Relaxed structures from a DFT study of P on C's site at the C core of the 90° Shockley partial in SiC (F-43m)

They can include metastable forms and reference structures, such as a clean host or a free molecule. Learned potentials proposed many of the starting structures, and made any amorphous part.

The defect in the dipole's cell (C287PSi288, charge +1), relaxed in r2SCAN:
576
Lattice="15.0888 -15.1411 0.0158 16.9147 15.1411 -0.0209 0 0 12.3218" pbc="T T T"
Si 17.462 -12.285 0.011
C 12.057 -10.409 0.01
Si 13.842 -9.774 0.009
C 8.443 -7.877 0.017
C 13.824 -7.881 0.006
Si 15.609 -7.254 0.005
C 15.643 -5.363 0.005
C 20.914 -5.396 0.006
Si 22.68 -4.823 0.02
Si 6.601 -4.691 0.011
Si 17.429 -4.736 0.003
C 22.716 -2.938 0.023
C 27.85 -2.918 0
C 6.525 -2.802 0.005
C 17.535 -2.846 0.001
Si 2.879 -2.195 0.01
Si 14.03 -2.197 0.002
C 2.621 -0.308 0.032
C 14.29 -0.314 0.003
Si 0.821 0.322 0.003
Si 6.053 0.361 0.016
C 16.277 2.211 -0.002
C 27.271 2.164 0.002
Si 18.077 2.843 -0.005
Si 29.056 2.84 -0.007
Si 12.823 2.897 0
C 18.154 4.733 0.001
C 23.55 4.689 0.026
C 12.868 4.763 0.005
Si 25.354 5.341 0.004
Si 14.629 5.376 0.002
Si 19.948 5.357 0.005
C 9.34 7.238 -0.004
C 14.637 7.254 0.005
C 19.967 7.254 0.002
Si 11.106 7.842 0.018
Si 16.402 7.887 -0.001
Si 21.755 7.893 0.006
C 11.083 9.71 0.043
C 16.365 9.774 -0.005
C 21.731 9.792 -0.004
Si 12.832 10.346 0
Si 18.13 10.409 -0.008
C 18.034 12.298 -0.016
Si 24.488 -2.506 0.119
Si 10.912 0.501 0.138
Si 23.534 2.771 0.058
P 25.102 -0.439 0.66
Si 8.813 0.505 1.166
C 9.41 -2.731 1.448
C 26.773 -0.488 1.379
C 13.057 -12.934 1.546
Si 14.822 -12.293 1.55
C 14.74 -10.405 1.548
C 20.031 -10.368 1.53
Si 16.509 -9.771 1.547
C 11.131 -7.883 1.547
C 16.49 -7.885 1.545
C 21.776 -7.885 1.538
Si 12.931 -7.251 1.548
Si 18.26 -7.254 1.544
C 12.965 -5.351 1.547
C 18.288 -5.371 1.544
C 7.55 -5.294 1.547
Si 20.059 -4.761 1.547
Si 9.368 -4.657 1.508
Si 14.77 -4.729 1.546
C 20.14 -2.873 1.543
C 14.875 -2.837 1.547
Si 11.336 -2.15 1.526
Si 16.689 -2.206 1.539
C 22.119 -0.382 1.52
C 16.927 -0.319 1.526
Si 18.745 0.31 1.497
Si 30.194 0.314 1.514
C 3.262 2.229 1.533
C 13.647 2.219 1.541
C 18.96 2.197 1.53
C 8.449 2.318 1.466
Si 15.423 2.849 1.54
Si 20.791 2.806 1.534
Si 4.984 2.903 1.516
Si 10.2 2.945 1.524
C 15.496 4.736 1.542
C 20.847 4.709 1.544
C 26.245 4.671 1.541
C 10.221 4.794 1.538
Si 6.698 5.398 1.507
Si 11.99 5.377 1.544
Si 17.274 5.368 1.541
C 17.291 7.259 1.54
C 22.667 7.258 1.548
Si 13.75 7.869 1.546
Si 19.071 7.892 1.54
C 13.716 9.748 1.546
C 19.042 9.788 1.535
Si 15.467 10.393 1.535
Si 20.822 10.434 1.534
C 15.374 12.282 1.523
Si 17.117 12.93 1.523
C 16.898 14.822 1.518
Si 11.137 -9.796 1.552
Si 23.547 -7.302 1.551
Si 7.545 -7.224 1.558
C 23.542 -5.449 1.56
Si 25.298 -4.86 1.632
C 3.826 -2.812 1.554
Si 27.002 -2.361 1.563
Si 21.909 -2.283 1.564
Si 5.612 -2.143 1.567
C 5.339 -0.256 1.613
C 11.755 -0.299 1.588
Si 3.486 0.344 1.563
Si 13.497 0.328 1.558
Si 26.282 2.74 1.561
Si 22.651 5.34 1.565
C 11.991 7.241 1.556
C 25.275 -3.003 1.716
C 24.365 2.149 1.675
Si 23.744 0.345 2.093
C 9.092 -0.276 2.892
Si 8.601 -2.102 3.021
C 29.317 -0.334 3.03
Si 27.481 0.28 3.008
Si 7.579 2.946 3.014
C 7.581 4.801 3.042
C 15.718 -12.926 3.089
Si 17.469 -12.286 3.092
C 12.055 -10.417 3.089
C 17.397 -10.402 3.087
Si 13.84 -9.778 3.088
Si 19.151 -9.762 3.081
C 8.443 -7.877 3.096
C 13.824 -7.885 3.086
C 19.132 -7.889 3.082
Si 15.608 -7.256 3.085
Si 20.895 -7.278 3.08
Si 10.238 -7.225 3.084
C 15.642 -5.367 3.084
C 20.902 -5.418 3.085
C 10.257 -5.3 3.07
Si 22.666 -4.851 3.094
Si 12.08 -4.702 3.086
Si 17.425 -4.739 3.084
Si 6.653 -4.633 3.093
C 22.669 -3.018 3.094
C 17.525 -2.851 3.082
C 27.862 -2.912 3.11
C 12.163 -2.805 3.096
C 6.647 -2.667 3.091
Si 2.871 -2.197 3.088
Si 14.019 -2.191 3.09
Si 19.308 -2.233 3.081
C 2.629 -0.306 3.087
C 14.291 -0.308 3.111
C 19.506 -0.342 3.066
Si 0.833 0.324 3.072
Si 10.863 0.346 3.091
Si 16.095 0.323 3.086
Si 21.271 0.26 3.052
C 11.015 2.236 3.059
C 16.284 2.211 3.078
C 21.656 2.152 3.103
C 27.256 2.167 3.07
C 5.823 2.352 3.068
Si 18.082 2.842 3.074
Si 29.047 2.83 3.063
Si 12.789 2.853 3.076
C 12.847 4.734 3.083
C 18.159 4.735 3.078
C 23.541 4.709 3.135
Si 25.355 5.342 3.089
Si 9.344 5.395 3.074
Si 14.619 5.361 3.082
Si 19.954 5.361 3.083
C 9.34 7.25 3.083
C 14.63 7.243 3.084
C 19.977 7.265 3.079
Si 11.11 7.838 3.103
Si 16.398 7.881 3.08
Si 21.77 7.911 3.084
C 11.097 9.693 3.133
C 16.362 9.77 3.076
C 21.763 9.832 3.075
Si 12.836 10.347 3.098
Si 18.127 10.407 3.073
C 18.029 12.296 3.064
Si 14.482 12.914 3.063
Si 6.016 0.502 3.215
Si 23.527 2.809 3.206
Si 24.342 -2.341 3.274
C 23.776 -0.498 3.823
Si 8.108 0.511 4.25
C 22.251 -0.507 4.44
C 26.731 -0.379 4.545
C 8.439 2.321 4.549
C 13.046 -12.936 4.625
Si 14.817 -12.297 4.629
C 14.737 -10.408 4.629
C 20.031 -10.364 4.63
Si 11.154 -9.774 4.63
Si 16.507 -9.773 4.627
C 11.141 -7.87 4.623
C 16.488 -7.888 4.626
C 21.779 -7.881 4.621
Si 18.258 -7.257 4.623
Si 23.548 -7.287 4.637
Si 7.543 -7.225 4.637
Si 12.936 -7.246 4.625
C 12.97 -5.351 4.622
C 18.283 -5.378 4.624
C 23.545 -5.429 4.643
C 7.549 -5.297 4.632
Si 20.054 -4.773 4.625
Si 9.364 -4.66 4.623
Si 14.772 -4.73 4.624
C 20.122 -2.899 4.624
C 3.809 -2.83 4.623
C 14.879 -2.842 4.624
C 9.402 -2.733 4.619
Si 21.886 -2.339 4.622
Si 26.963 -2.274 4.632
Si 16.687 -2.206 4.623
Si 5.578 -2.143 4.628
C 16.923 -0.32 4.625
Si 3.424 0.336 4.646
Si 13.432 0.339 4.648
Si 18.714 0.315 4.614
Si 30.181 0.312 4.582
C 3.256 2.229 4.622
C 13.636 2.22 4.62
C 18.943 2.204 4.619
Si 15.42 2.846 4.617
Si 20.766 2.824 4.629
Si 26.347 2.819 4.641
Si 4.981 2.909 4.62
Si 10.195 2.899 4.598
C 15.493 4.733 4.621
C 20.837 4.723 4.628
C 26.282 4.718 4.622
C 10.217 4.766 4.608
Si 6.7 5.398 4.593
Si 11.985 5.365 4.626
Si 17.273 5.365 4.619
C 11.99 7.232 4.638
C 17.29 7.255 4.619
C 22.661 7.269 4.632
Si 13.751 7.861 4.627
Si 19.07 7.888 4.619
C 13.722 9.737 4.629
C 19.038 9.781 4.613
Si 15.469 10.393 4.617
Si 20.816 10.425 4.613
C 15.378 12.283 4.605
Si 17.12 12.931 4.604
C 16.905 14.824 4.589
Si 25.301 -4.829 4.681
C 25.278 -2.969 4.733
Si 11.293 -2.153 4.651
C 5.166 -0.282 4.681
C 11.573 -0.269 4.694
C 24.562 2.159 4.744
Si 22.64 5.359 4.655
Si 24.991 0.276 4.981
C 7.827 -0.283 5.959
Si 8.32 -2.136 6.093
C 19.611 -0.338 6.109
C 29.367 -0.339 6.126
Si 21.475 0.262 6.061
Si 27.575 0.264 6.084
C 21.682 2.16 6.141
C 5.875 2.257 6.144
Si 7.589 2.933 6.101
C 7.58 4.79 6.127
Si 9.345 5.384 6.147
C 18.036 12.298 6.147
Si 14.478 12.906 6.143
C 15.714 -12.926 6.171
Si 17.463 -12.284 6.172
C 12.056 -10.413 6.171
C 17.397 -10.397 6.168
Si 13.84 -9.776 6.17
Si 19.15 -9.743 6.162
C 8.442 -7.877 6.177
C 13.823 -7.882 6.167
C 19.137 -7.87 6.163
Si 15.608 -7.254 6.166
Si 20.906 -7.258 6.162
Si 10.241 -7.236 6.164
C 15.642 -5.364 6.166
C 20.927 -5.383 6.167
C 10.271 -5.326 6.151
Si 22.699 -4.792 6.183
Si 6.601 -4.69 6.172
Si 12.089 -4.714 6.162
Si 17.427 -4.736 6.164
C 22.752 -2.903 6.185
C 27.849 -2.918 6.166
C 6.526 -2.801 6.166
C 12.192 -2.823 6.161
C 17.53 -2.846 6.163
Si 2.88 -2.194 6.172
Si 14.028 -2.198 6.164
Si 19.323 -2.224 6.156
C 2.623 -0.308 6.194
C 14.287 -0.315 6.166
Si 0.824 0.323 6.167
Si 16.081 0.323 6.156
Si 6.053 0.362 6.177
C 16.275 2.211 6.16
C 27.271 2.159 6.166
C 11.072 2.345 6.153
Si 18.074 2.845 6.158
Si 23.536 2.769 6.224
Si 29.051 2.834 6.155
Si 12.824 2.896 6.16
C 18.152 4.734 6.162
C 23.545 4.691 6.189
C 12.869 4.761 6.165
Si 25.351 5.339 6.165
Si 14.63 5.375 6.163
Si 19.945 5.359 6.166
C 9.342 7.24 6.156
C 14.639 7.253 6.166
C 19.966 7.256 6.163
Si 11.106 7.847 6.177
Si 16.403 7.886 6.16
Si 21.753 7.897 6.168
C 11.084 9.714 6.203
C 16.367 9.773 6.157
C 21.73 9.795 6.157
Si 12.831 10.351 6.164
Si 18.132 10.409 6.154
Si 24.522 -2.323 6.326
Si 10.913 0.5 6.299
C 25.064 -0.497 6.772
Si 8.814 0.505 7.326
C 26.596 -0.494 7.48
C 9.41 -2.73 7.609
C 22.155 -0.382 7.647
C 8.449 2.318 7.626
C 13.058 -12.934 7.706
Si 14.821 -12.293 7.71
C 14.74 -10.405 7.709
C 20.032 -10.367 7.691
Si 11.134 -9.798 7.712
Si 16.509 -9.771 7.708
C 11.13 -7.884 7.707
C 16.491 -7.884 7.706
C 21.777 -7.884 7.698
Si 12.931 -7.251 7.708
Si 18.261 -7.252 7.704
Si 23.547 -7.299 7.709
Si 7.544 -7.223 7.719
C 12.965 -5.351 7.708
C 18.29 -5.37 7.704
C 23.543 -5.449 7.718
C 7.55 -5.293 7.708
Si 20.063 -4.757 7.705
Si 9.367 -4.657 7.668
Si 14.769 -4.729 7.707
C 20.144 -2.871 7.7
C 3.827 -2.811 7.716
C 14.875 -2.837 7.709
Si 21.915 -2.276 7.71
Si 26.97 -2.333 7.711
Si 11.336 -2.15 7.688
Si 16.688 -2.205 7.702
Si 5.613 -2.142 7.729
C 16.927 -0.318 7.691
Si 3.488 0.344 7.724
Si 13.496 0.328 7.721
Si 18.747 0.312 7.665
Si 30.186 0.313 7.669
C 3.264 2.229 7.694
C 13.647 2.219 7.702
C 18.956 2.2 7.691
Si 26.271 2.734 7.709
Si 15.423 2.849 7.703
Si 20.786 2.811 7.696
Si 4.985 2.904 7.677
Si 10.2 2.944 7.685
C 15.496 4.736 7.704
C 20.844 4.714 7.704
C 26.244 4.67 7.699
C 10.221 4.793 7.698
Si 22.648 5.344 7.724
Si 6.698 5.399 7.668
Si 11.991 5.375 7.703
Si 17.274 5.369 7.703
C 11.992 7.238 7.712
C 17.292 7.259 7.702
C 22.665 7.262 7.708
Si 13.75 7.869 7.706
Si 19.071 7.893 7.702
C 13.717 9.747 7.706
C 19.043 9.788 7.697
Si 15.467 10.393 7.696
Si 20.822 10.434 7.696
C 15.375 12.279 7.684
Si 17.115 12.93 7.684
C 16.894 14.821 7.678
Si 25.293 -4.846 7.778
C 5.341 -0.256 7.774
C 11.754 -0.3 7.751
C 24.377 2.113 7.809
C 25.267 -2.999 7.865
Si 23.898 0.239 7.999
C 9.091 -0.276 9.053
Si 27.43 0.267 9.11
C 15.719 -12.926 9.249
C 12.053 -10.418 9.249
C 17.396 -10.402 9.247
Si 13.839 -9.779 9.247
Si 19.151 -9.762 9.241
C 13.824 -7.885 9.246
C 19.131 -7.889 9.243
Si 15.608 -7.255 9.245
Si 20.894 -7.279 9.24
Si 10.238 -7.224 9.244
C 15.644 -5.366 9.245
C 20.902 -5.419 9.245
C 10.257 -5.299 9.231
Si 22.666 -4.854 9.249
Si 12.08 -4.701 9.247
Si 17.428 -4.736 9.243
C 22.673 -3.024 9.245
C 17.531 -2.848 9.241
Si 2.872 -2.197 9.249
Si 19.318 -2.225 9.237
Si 8.601 -2.102 9.182
C 2.63 -0.307 9.246
C 19.542 -0.335 9.22
C 29.292 -0.337 9.17
Si 0.834 0.324 9.228
Si 16.097 0.324 9.249
Si 21.333 0.271 9.182
C 11.015 2.237 9.22
C 16.284 2.212 9.241
C 27.25 2.167 9.222
C 5.823 2.351 9.229
Si 18.082 2.842 9.236
Si 29.043 2.826 9.218
Si 7.579 2.945 9.175
Si 12.789 2.853 9.237
C 12.847 4.734 9.244
C 18.159 4.736 9.24
C 7.58 4.8 9.202
Si 25.352 5.341 9.243
Si 9.343 5.394 9.233
Si 14.618 5.361 9.243
Si 19.954 5.362 9.244
C 9.34 7.247 9.241
C 14.63 7.243 9.245
C 19.977 7.266 9.241
Si 16.398 7.881 9.241
Si 21.77 7.911 9.245
C 16.362 9.769 9.236
C 21.763 9.832 9.236
Si 18.127 10.406 9.234
C 18.029 12.295 9.224
Si 14.473 12.913 9.214
Si 17.469 -12.286 9.253
C 8.442 -7.877 9.256
Si 6.653 -4.633 9.254
C 27.852 -2.906 9.259
C 12.163 -2.804 9.257
C 6.647 -2.668 9.252
Si 14.02 -2.191 9.252
C 14.292 -0.308 9.274
Si 10.862 0.346 9.252
C 21.657 2.161 9.256
Si 23.52 2.793 9.32
C 23.542 4.701 9.281
Si 11.111 7.834 9.256
C 11.097 9.685 9.277
Si 12.832 10.35 9.25
Si 24.354 -2.359 9.403
Si 6.017 0.501 9.376
C 23.835 -0.521 9.846
Si 8.107 0.51 10.411
C 22.308 -0.506 10.565
C 26.746 -0.376 10.702
Si 30.18 0.313 10.723
C 8.439 2.32 10.71
C 16.903 14.824 10.741
C 13.043 -12.936 10.781
Si 14.816 -12.297 10.788
C 14.737 -10.408 10.789
C 20.029 -10.366 10.791
Si 11.157 -9.768 10.789
Si 16.507 -9.774 10.787
C 11.142 -7.866 10.783
C 16.488 -7.888 10.786
C 21.776 -7.885 10.781
Si 18.257 -7.258 10.783
Si 23.545 -7.296 10.796
Si 7.544 -7.226 10.797
Si 12.938 -7.244 10.785
C 18.284 -5.377 10.784
C 23.541 -5.44 10.802
C 7.55 -5.298 10.793
C 12.972 -5.35 10.782
Si 25.305 -4.864 10.824
Si 20.054 -4.773 10.782
Si 9.365 -4.66 10.783
Si 14.774 -4.729 10.784
C 20.13 -2.895 10.781
C 3.809 -2.83 10.784
C 14.883 -2.84 10.785
C 9.402 -2.733 10.78
Si 21.897 -2.336 10.763
Si 26.961 -2.285 10.783
Si 11.293 -2.153 10.812
Si 16.693 -2.205 10.782
Si 5.577 -2.144 10.789
C 5.166 -0.282 10.842
C 16.936 -0.319 10.783
Si 3.423 0.335 10.806
Si 13.432 0.34 10.809
Si 18.735 0.315 10.765
C 3.255 2.228 10.782
C 13.635 2.221 10.782
C 18.948 2.204 10.779
Si 15.42 2.847 10.779
Si 20.77 2.823 10.78
Si 26.357 2.84 10.787
Si 4.98 2.908 10.78
Si 10.194 2.899 10.759
C 15.493 4.734 10.782
C 20.839 4.722 10.788
C 26.286 4.729 10.781
C 10.216 4.765 10.769
Si 6.698 5.395 10.753
Si 11.984 5.366 10.786
Si 17.274 5.365 10.781
Si 22.644 5.351 10.807
C 11.988 7.233 10.797
C 17.29 7.255 10.781
C 22.664 7.264 10.791
Si 13.749 7.862 10.786
Si 19.07 7.888 10.781
C 13.719 9.739 10.785
C 19.038 9.78 10.774
Si 15.467 10.393 10.775
Si 20.816 10.424 10.774
C 15.375 12.284 10.76
Si 17.118 12.931 10.761
C 25.283 -3.013 10.861
C 11.573 -0.269 10.855
Si 24.998 0.371 10.908
C 24.558 2.201 10.858
C 7.827 -0.284 12.121
Si 21.504 0.262 12.216
Si 27.629 0.285 12.22
C 15.711 -12.927 12.331
C 17.395 -10.399 12.329
Si 19.147 -9.747 12.323
C 19.133 -7.875 12.324
Si 20.9 -7.267 12.322
Si 10.243 -7.235 12.325
C 10.272 -5.325 12.311
Si 12.09 -4.713 12.323
C 12.193 -2.822 12.322
Si 19.329 -2.224 12.314
Si 8.32 -2.136 12.254
C 19.63 -0.34 12.265
C 29.393 -0.338 12.276
Si 16.086 0.323 12.312
C 21.691 2.157 12.298
C 5.875 2.256 12.305
C 11.071 2.346 12.314
Si 7.589 2.932 12.262
C 7.579 4.788 12.288
Si 9.345 5.382 12.308
Si 14.483 12.905 12.299
